Simulation summary

- lanthanum vanadate (LaVO4) (space group I4_1/a): revPBE0 computed smallest direct gap 5.642 eV
- Au3In2Pd3 (space group Pmmm), -1.5% uniaxial strain along [001]: PBEsol volume 16.6 Å³/atom
- CoFeGaRu (space group F-43m): r2SCAN magnetic moment 1.19 μB/atom
- CuFePdPt (space group F-43m): MACE-MPA-0 (machine-learned potential) volume 14.0 Å³/atom
- LiPt3 (space group Pm-3m): r2SCAN (remark: doubtful) mean Fermi velocity 5.245 10⁵ m/s
- LiCuPb2Cl6 (space group R3): PBEsol electron effective mass 1.16 m_e
- In4S3Zn (space group P2/c): r2SCAN mean distance from the Zn site to its 6 nearest neighbours 2.780 Å
- Sr2NF (space group Fd-3m): vdW-DF-cx (remark: doubtful: it includes the strain energy of another functional's geometry) formation energy -2.27 eV/atom
- IrO6Sr2Zr (space group C2/m): MACE-MPA-0 (machine-learned potential) bulk modulus 152 GPa
- Pb3SSeTe (space group C2/m): HSE06 shortest distance from Pb to its first shell of neighbours 2.988 Å, longest distance from Pb to its first shell of neighbours 3.206 Å
- D019 Co3Mo: AM05 density of states within about 0.2 eV of the Fermi level 0.892 states/eV per atom, spin polarisation near the Fermi level 3.08 %, largest spin moment on one atom 0.254 μB
- C6H5NO3 (space group P21/m), at 1 GPa: r²SCAN+D3(BJ) hole mass (harmonic mean over directions) 2.195 m_e
- TiPtSe2Te2 (space group P3m1), +3% uniaxial strain along [1-100], other dimensions held: r²SCAN+D3(BJ) computed band gap 0.00 eV
- GaHSiSr (space group P3m1), -2.4% biaxial strain in the (10-10) plane: PBEsol energy relative to the unstrained cell 8.696 meV/atom, mean in-plane stress, positive in tension -3.036 GPa
- Al4Ti5 (space group P6_3/mcm), on the lattice of Zr5Al4: HSEsol computed band gap 0.00 eV
- C5H3At2N (space group Fmm2): optB88-vdW electron effective mass 0.86 m_e
- C10H10I2N2Pd (space group C2/m): HSE06 (remark: doubtful) electron effective mass 0.81 m_e
- KN3O6Zn (space group R3), on the lattice of KCdN3O6: SevenNet-l3i5 (machine-learned potential) (remark: doubtful: a control may not isolate what it is meant to, or may not be quite as described) elastic constant C44 2.85 GPa
- Pb5Se7Sn2 (space group Immm), Immm order with 43% unlike pairs: SOGGA11 volume 27.6 Å³/atom
- As2CdPb (space group Amm2): PET-OMAD-S (machine-learned potential) volume 29.6 Å³/atom
- CuIr (space group I4_1/amd): HSE06 elastic Debye temperature 328.2 K
- Cs2KInCl4 (space group Cm): M08-SO computed smallest direct gap 5.692 eV
- GeSe2 (space group Pbcn): PET-OMat-S (machine-learned potential) volume 25.1 Å³/atom
- B2LuO6Sc (space group R-3): r2SCAN hole mass (harmonic mean over directions) 1.462 m_e